1. Si, F-Au pair (F(i)–Au(Si)), charge 0, spin 1, about Cs symmetry, nucleus: Si with 3 Si at 2.33 to 2.34 Å and 1 Au at 2.43 Å, with the most spin, mean of 3 alike: r2SCAN on HSE06 geometries (remark: the ground state is unsure) site spin magnetisation (Voronoi-cell integration) 0.277 electrons
2. NO* on Ni-terminated δ-Ni2Si(100) (b < a < c), lateral cell area: 1.05 nm²: r2SCAN+rVV10//rev-vdW-DF2 (remark: not checked against measurements; the surface itself rearranges; at best metastable in rev-vdW-DF2) mean adsorption energy per adsorbate at 15.3 per nm² (negative values mean binding) -1.25 eV